Crystal; Space group; Case; observed; Functional; Result
tetragonal As2In3KTe2; P-4m2, tetragonal; -; -; DFT (r2SCAN); minimum optical phonon frequency ω_min at the Γ point (imaginary modes negative) 16.72 cm⁻¹
orthorhombic As2BaCdSr; Cmc2_1, orthorhombic; -3% biaxial strain in the (001) plane; -; DFT (r2SCAN); minimum optical phonon frequency ω_min at the Γ point (imaginary modes negative) 62.09 cm⁻¹
monoclinic GeNbSi3Ti; C2, monoclinic; -; -; PET-OMat-S (machine-learned potential); minimum optical phonon frequency ω_min at the Γ point (imaginary modes negative) 149.7 cm⁻¹
monoclinic As4Se5; P2_1/m, monoclinic; at 1.5 GPa; -; MACE-MPA-0+D3(BJ) (machine-learned potential); minimum optical phonon frequency ω_min at the Γ point (imaginary modes negative) 16.32 cm⁻¹
AlB2-type B2Ti; -; +1.2% biaxial strain in the (10-10) plane; -; HSEsol; minimum optical phonon frequency ω_min at the Γ point (imaginary modes negative) 524.7 cm⁻¹
rhombohedral AlGa2O6Sc; R-3, rhombohedral; -; -; hybrid DFT (HSE06); minimum optical phonon frequency ω_min at the Γ point (imaginary modes negative) 144.7 cm⁻¹
CsNO3; Pmmn; +2% biaxial strain in the (100) plane, other dimensions held; unstrained CsNO3 (hexagonal, P31): refractive index 1.55; SOGGA; "minimum optical phonon frequency ω_min at the Γ point (imaginary modes negative) 40.12 cm⁻¹; mean clamped-ion dielectric constant 2.486; orientationally averaged refractive index in the long-wavelength limit 1.577"
rhombohedral AsGaIn4Sb4; R3m, rhombohedral; at 6 GPa; -; DFT (r2SCAN); minimum optical phonon frequency ω_min at the Γ point (imaginary modes negative) 21.99 cm⁻¹
WNb2Rh3; P4/mmm; -; -; SevenNet-l3i5 (machine-learned potential); minimum optical phonon frequency ω_min at the Γ point (imaginary modes negative) 44.25 cm⁻¹
rutile IrO2; -; +1.12% shear strain between [100] and [001]; -; MACE-MPA-0 (machine-learned potential); minimum optical phonon frequency ω_min at the Γ point (imaginary modes negative) 132.1 cm⁻¹
monoclinic Au2S3Sc2Se; Cm, monoclinic; -; -; DFT-PBEsol; minimum optical phonon frequency ω_min at the Γ point (imaginary modes negative) 46.20 cm⁻¹
tetragonal FeMnZn4; P4/mmm, tetragonal; -; -; DFT-PBEsol; minimum optical phonon frequency ω_min at the Γ point (imaginary modes negative) 73.78 cm⁻¹